| crystal | case | functional | remark | Zn 1s XPS binding energy shift (initial-state approximation) referenced to the mean of all Zn sites in the defect-free film [eV] | initial-state Zn 1s core-level binding energy shift relative to the same atom in the defect-free structure [eV] |
|---|---|---|---|---|---|
| amorphous InGaZnO4 (a-InGaZnO4) | Zn atom (bonded to 4 O; 3.63 Å from the defect) at an O vacancy holding one H (charge -1; as H on metal; the missing O was bonded to 1 In, 1 Ga and 1 Zn; nearest metals Ga at 1.4 Å, In at 1.7 Å, Zn at 2.2 Å, Zn at 3.3 Å and In at 3.5 Å) | DFT-r2SCAN | not checked against measurements; a learned potential made the glass; metals trap two of the electrons, and in HSE06 such forms are almost never as stable as charge +1; without the cell's charged background, about 0.2 eV higher per unit of positive charge; with the core hole its sign may differ | -0.24 | 0.09 |